Simulation summary

compound  case  method  remark  result
a-Si3N4 surface bearing 4.3 NH2 groups and 4.3 NH groups per nm²  MoOF4 adsorbed on a full inhibitor layer of acetylacetone (enol) (bound by Hacac + NH2* → C5H7O2* + NH3; 3.4 per nm²), less one molecule per cell,, supercell area 1.16 nm², p_gas = 10 Pa  transition-state theory on optB88-vdW//r2SCAN+rVV10  not checked against measurements; one patch of a glass that a learned potential made; the slab has a lower form; with estimated vibrations  log₁₀ of the equilibrium fractional surface coverage of the undissociated molecule at 400 °C, reactions excluded -4.0
a-SiO2 with a surface OH coverage of 4.1 per nm²  (cyclopentadienyl)tris(dimethylamido)hafnium adsorbed on a full inhibitor layer of bis(dimethylamino)dimethylsilane (bound by SiMe2(NMe2)2 + H* → SiC4H12N* + C2H7N; 2.1 per nm²), less one molecule per cell,, supercell area 1.45 nm², p_gas = 10 Pa  transition-state theory on optB88-vdW//r2SCAN+rVV10  not checked against measurements; one patch of a glass that a learned potential made; the reference layer relaxed to a lower form; the slab has a lower form; with estimated vibrations  log₁₀ of the equilibrium fractional surface coverage of the undissociated molecule at 250 °C, reactions excluded -4.8
bare Ru(0001) slab  H2 adsorbed on a full inhibitor layer of ethanethiol (bound by EtSH → C2H5S* + ½ H2; 6.3 per nm²), supercell area 1.57 nm², p_gas = 10 Pa  transition-state theory on optB88-vdW//r2SCAN+rVV10  r2SCAN+rVV10 missed its lab check on layers' densities and losses  log₁₀ of the equilibrium fractional surface coverage of the undissociated molecule at 250 °C, reactions excluded -6.3
a-HfO2 with a surface OH coverage of 6.7 per nm²  bis(2,4-dimethylpentadienyl)ruthenium adsorbed, supercell area 1.19 nm², p_gas = 10 Pa  transition-state theory on HSE06-D3(BJ)//r2SCAN+rVV10  not checked against measurements; one patch of a glass that a learned potential made  log₁₀ of the equilibrium fractional surface coverage of the undissociated molecule at 250 °C, reactions excluded 0.0
bare W(110) slab  MoCl5 adsorbed on a full inhibitor layer of 1-hexene (bound by BuCHCH2 → C6H11* + ½ H2; 3.4 per nm²), supercell area 1.48 nm², p_gas = 10 Pa  transition-state theory on rev-vdW-DF2//r2SCAN+rVV10  not checked against measurements; it binds more strongly between the inhibitors; the adsorbed precursor is ionized, so this holds only at about one per cell; with estimated vibrations  log₁₀ of the equilibrium fractional surface coverage of the undissociated molecule at 400 °C, reactions excluded -0.2
bare TiN(100) surface  MoCl5 adsorbed on a full inhibitor layer of HCOOH (bound by HCOOH → CHO2* + ½ H2; 5.6 per nm²), supercell area 1.78 nm², p_gas = 10 Pa  transition-state theory on rev-vdW-DF2//r2SCAN+rVV10  not checked against measurements; each molecule is taken to wait as the bound ion; the adsorbed precursor is ionized, so this holds only at about one per cell; with estimated vibrations  log₁₀ of the equilibrium fractional surface coverage of the undissociated molecule at 400 °C, reactions excluded -5.5
a-TiO2 with a surface OH coverage of 4.1 per nm²  tricarbonyl(cycloheptatriene)molybdenum adsorbed, supercell area 1.46 nm², p_gas = 10 Pa  transition-state theory on rev-vdW-DF2//r2SCAN+rVV10  not checked against measurements; one patch of a glass that a learned potential made  log₁₀ of the equilibrium fractional surface coverage of the undissociated molecule at 250 °C, reactions excluded -6.9
amorphous Al2O3 with 7.2 OH per nm²  H2 adsorbed on a full inhibitor layer of benzotriazole (bound by benzotriazole + OH* → C6H4N3* + H2O; 3.6 per nm²), 1.11 nm² cell, gas at 10 Pa  transition-state theory on rev-vdW-DF2//r2SCAN+rVV10  r2SCAN+rVV10 missed its lab check on layers' densities and losses; includes a surface proton's move; one patch of a glass that a learned potential made; the slab has a lower form  log₁₀ of the equilibrium fractional surface coverage of the undissociated molecule at 250 °C, reactions excluded -8.1
bare Cu(111) slab  1,3-diisopropylimidazol-2-ylidene adsorbed, supercell area 1.48 nm², p_gas = 10 Pa  transition-state theory on optB88-vdW//r2SCAN+rVV10  not checked against measurements  log₁₀ of the equilibrium fractional surface coverage of the undissociated molecule at 250 °C, reactions excluded 0.0
Cu2O(100) with 5.6 bridging OH per nm² (a model of copper's native oxide)  MoCl5 adsorbed on a full inhibitor layer of butanethiol (bound by BuSH + OH* → C4H9S* + H2O; 5.6 per nm²), 1.43 nm² cell, gas at 10 Pa  transition-state theory on optB88-vdW//r2SCAN+rVV10  not checked against measurements; the adsorbed precursor is ionized, so this holds only at about one per cell; with estimated vibrations  log₁₀ of the equilibrium fractional surface coverage of the undissociated molecule at 400 °C, reactions excluded -6.2